DFT results

Ba2SrSc4O9 (R-3m, rhombohedral) was studied in DFT-HSE06, where its ΔEf equals -3.35 eV atom⁻¹.
Within DFT-HSE06, B4P2AsSb (P-4m2, tetragonal) is found to have a cell volume per atom of 13.5 Å³ per atom.
Within HISS, CaAuZn2Si (I4mm, tetragonal) is found to have a calculated band gap Eg of 0.00 eV.
Y6Al2N (Fm-3m, cubic) was studied in SevenNet-l3i5 (machine-learned potential), where its vL (polycrystal) equals 4.788 km/s, its polycrystalline shear wave velocity equals 2.041 km/s and its Debye temperature (elastic) equals 237.3 K.
In4NP2As (Pmm2, orthorhombic) was studied in GFN1-xTB (tight binding), where its wavenumber of the lowest-lying optical phonon at the Brillouin zone centre (negative if imaginary) equals 21.43 cm^-1.
Cu2IrGa (P4/mmm, tetragonal) was studied in DFT-r2SCAN (remark: without LO-TO splitting), where its highest optical phonon frequency at Γ equals 236 cm^-1.
Within HSE06+D3, BaZnAsI (R-3m, rhombohedral) is found to have a cell volume per atom of 32.7 Å³ per atom.
Within DFT-PBEsol, B4PAsSb2 (R3m) (remark: without LO-TO splitting) is found to have a highest optical phonon frequency at Γ of 749 cm^-1.
Cs3NaSe (Pm-3m, cubic) was studied in DFT-HSE06, where its unit-cell parameter a equals 7.059 Å, its calculated density equals 2.364 g/cc and its mean nearest-neighbour distance equals 3.822 Å.
Sc3PS2 (Immm, orthorhombic) was studied in SevenNet-l3i5 (machine-learned potential), where its shear modulus (VRH average) equals 51.73 GPa, its polycrystalline Young's modulus (Hill) equals 133.9 GPa, its νH equals 0.295, its vL (polycrystal) equals 7.145 km/s, its polycrystalline shear wave velocity equals 3.854 km/s and its Debye temperature (elastic) equals 486.3 K.
Within DFT-r2SCAN, Ca3SSe2 (P-3m1, trigonal) (remark: without LO-TO splitting) is found to have a highest optical phonon frequency at Γ of 290 cm^-1.
Within DFT-PBEsol, NbCo (Pmma, orthorhombic) is found to have an electronic density of states near the Fermi level (within about 0.4 eV) of 1.113 states/eV per atom and an ω_max(Γ) of the simulation cell of 247.0 cm^-1.